[RPBE//rev-vdW-DF2] the reaction RuCl2(CO)3* → RuCl2(CO)2* + CO* on Ru(0001) precovered with 15.7 Zn per nm², 1.02 nm² cell: energy of the transition state relative to the gas-phase reactant = 0.70 eV, energy of the transition state less that on the clean surface, both relative to the gas = 3.20 eV
[r2SCAN+rVV10//rev-vdW-DF2] reaction Cu(P(CH3)3)(Cp)* → Cu(Cp)* + P(CH3)3* on Al-terminated θ-CuAl2(001) precovered with 2.7 CH3CH(CH2)CH3 per nm², slab area 1.83 × 10⁻¹⁴ cm² per cell (remark: the same calculation in rev-vdW-DF2 missed its lab check on clean surfaces' barriers; the surface itself rearranges; the layer rearranges into a higher form than its reference, and a lower one may exist; the search may have missed a lower arrangement of the layer): energy of the transition state relative to the gas-phase reactant = -1.77 eV, energy of the transition state less that on the clean surface, both relative to the gas = -0.38 eV
[rev-vdW-DF2] reaction SiH3CH3* → SiH2CH3* + H* on Si-terminated NbSi2(10-12) precovered with 3.9 N(CH3)2 per nm², slab area 1.53 × 10⁻¹⁴ cm² per cell (remark: this method missed its lab check on clean surfaces' barriers; the layer rearranges into a higher form than its reference, and a lower one may exist; any barrier to entering the layer is left out): energy of the transition state relative to the gas-phase reactant = -0.06 eV
[RPBE//rev-vdW-DF2] reaction Si2Cl6* → SiCl2SiCl3* + Cl* on Si-terminated PtSi(011) (axes b < a < c) precovered with 5.7 Cl per nm², slab area 1.58 × 10⁻¹⁴ cm² per cell (remark: the surface itself rearranges; DFT didn't follow the whole path): energy of the transition state relative to the gas-phase reactant = 3.66 eV
[optB88-vdW//rev-vdW-DF2] MoF5* → MoF4* + F* on Mo(110) precovered with 3.6 C2H5/nm², slab area 1.12 × 10⁻¹⁴ cm² per cell (remark: the same calculation in rev-vdW-DF2 missed its lab check on clean surfaces' barriers): energy of the transition state relative to the gas-phase reactant = -4.09 eV
[RPBE//rev-vdW-DF2] the reaction N2H4* → 2 NH2* on Rh(211) precovered with 5.6 Cl per nm², 1.07 nm² cell (remark: any barrier to entering the layer is left out): energy of the transition state relative to the gas-phase reactant = -0.11 eV
[optB88-vdW//rev-vdW-DF2] the reaction RuF5* → RuF4* + F* on Al-terminated RuAl(100) precovered with 2.8 CH3CH(CH2)CH3 per nm², 1.07 nm² cell (remark: the same calculation in rev-vdW-DF2 missed its lab check on clean surfaces' barriers; any barrier to entering the layer is left out): energy of the transition state relative to the gas-phase reactant = -8.22 eV
[RPBE//rev-vdW-DF2] reaction Co(tmeda)Cl2* → Co(CH3N(CH2)CH2CH2N(CH3)CH3)Cl2* + H* on Si-terminated CoSi2(111) precovered with 16.1 Si per nm², 1.49 nm² cell, tmeda: tetramethylethylenediamine (remark: only an estimate, as no saddle converged; a reactant or product has no intact minimum): energy of the transition state relative to the gas-phase reactant = 1.78 eV
[optB88-vdW//rev-vdW-DF2] reaction CH4* → CH3* + H* on Al-terminated γ-TiAl(110) precovered with 10.2 CH3 per nm², slab area 1.37 × 10⁻¹⁴ cm² per cell (remark: the same calculation in rev-vdW-DF2 missed its lab check on clean surfaces' barriers; the layer has a lower arrangement that the search missed; the surface itself rearranges; counts from the reactant's rearranged layer; may include a further rebuilding of the surface): energy of the transition state relative to the gas-phase reactant = 2.17 eV, energy of the transition state less that on the clean surface, both relative to the gas = 0.75 eV
[RPBE//rev-vdW-DF2] the reaction SiCl4* → SiCl3* + Cl* on Si-terminated IrSi(011) (axes b < a < c) precovered with 7.6 Si per nm², 1.57 nm² cell (remark: the saddle is mainly another motion than the bond's breaking): energy of the transition state relative to the gas-phase reactant = 0.98 eV
[optB88-vdW//rev-vdW-DF2] reaction Ir(MeCp)(chd)* → Ir(MeCp)* + chd* on Ir(211) precovered with 7.7 O per nm², 1.82 nm² cell, chd: 1,3-cyclohexadiene (remark: the same calculation in rev-vdW-DF2 missed its lab check on clean surfaces' barriers; the barrier may be far too high, as the path may not begin at the reactant's lowest pose; any barrier to entering the layer is left out; DFT didn't follow the whole path): energy of the transition state relative to the gas-phase reactant = -1.69 eV
[rev-vdW-DF2] Al(CH3)2Cl* dissociation to Al(CH3)2* and Cl* on the Al/Sc-terminated Al3Sc(111) surface at a preadsorbed N(CH3)2 coverage of 4.3 nm⁻², slab area 1.16 × 10⁻¹⁴ cm² per cell (remark: this method missed its lab check on clean surfaces' barriers; the barrier may be far too high, as the path may not begin at the reactant's lowest pose; the surface itself rearranges; the layer rearranges into a higher form than its reference, and a lower one may exist; a lower path, on which other bonds change too, may exist; any barrier to entering the layer is left out): energy of the transition state relative to the gas-phase reactant = 0.06 eV
[RPBE//rev-vdW-DF2] the reaction Si3H8* → SiH3SiHSiH3* + H* on Si-terminated C54-TiSi2(111) precovered with 3.7 N(CH3)2 per nm², 1.36 nm² cell (remark: the layer rearranges into a higher form than its reference, and a lower one may exist; any barrier to entering the layer is left out): energy of the transition state relative to the gas-phase reactant = 1.80 eV
[rev-vdW-DF2] the reaction Si3H8* → SiH3SiH2SiH2* + H* on Si-terminated tetragonal WSi2(112) precovered with 9.6 CO per nm², 1.24 nm² cell (remark: this method missed its lab check on clean surfaces' barriers; the layer has a lower arrangement that the search missed; the surface itself rearranges; counts from the reactant's rearranged layer; the top may be too high, as its layer is in a higher form than the reactant's; the search may have missed a lower arrangement of the layer; may include a further rebuilding of the surface; the layer is metastable; only an estimate, as no saddle converged; the top lies below the separated reactants or products): energy of the transition state relative to the gas-phase reactant = 0.70 eV
[RPBE//rev-vdW-DF2] the reaction Si3H8* → SiH3SiH2* + SiH3* on Si-terminated tetragonal MoSi2(112) precovered with 9.7 CO per nm², 1.24 nm² cell (remark: the layer has a lower arrangement that the search missed; the surface itself rearranges; counts from the reactant's rearranged layer; may include a further rebuilding of the surface; only an estimate, as no saddle converged): energy of the transition state relative to the gas-phase reactant = 3.39 eV
[r2SCAN+rVV10//rev-vdW-DF2] I loss from SiI3N(CH3)2* to give SiI2N(CH3)2* and I* on the Si-terminated (210) facet of HfSi (axis convention b < c < a) (remark: the same calculation in rev-vdW-DF2 missed its lab check; it probably has a faster way to split; further bonds break past the saddle): energy of the transition state relative to the gas-phase reactant = -2.34 eV